| Compound | Symmetry | Theory | Formation energy per atom [eV per atom] |
|---|---|---|---|
| indium gallium oxide (In3GaO6) | Pmmn | r2SCAN meta-GGA | -1.87 |
| Pd3Al | Pm-3m | r2SCAN meta-GGA | -0.60 |